Computed values

| crystal | system | theory | remark | result |
|---|---|---|---|---|
| clean W(110) surface | reaction C4H9S* → C4H9* + S* at a full inhibitor layer of butanethiol (bound by BuSH → C4H9S* + ½ H2; 6.1 per nm²), 1.48 nm² periodic slab model | r2SCAN+rVV10 | - | Bader charge of the reacting W atom at the transition state 0.39 e; Bader charge of the reacting C atom at the transition state -0.17 e; Bader charge of the reacting S atom at the transition state -0.83 e |
| bare WC(0001) with an outermost W layer | reaction Hf(NMe2)4 → C8H23HfN4* + H* (by C-H scission; Hf(NMe2)4 = tetrakis(dimethylamido)hafnium) at a full inhibitor layer of aniline (bound by aniline → C6H6N* + ½ H2; 3.4 per nm²), less one molecule per cell,, 0.88 nm² periodic slab model | r2SCAN+rVV10 | the layer has a lower form | Bader charge of the reacting W atom at the transition state 1.00 e; Bader charge of the reacting C atom at the transition state 0.17 e; Bader charge of the reacting H atom at the transition state -0.22 e |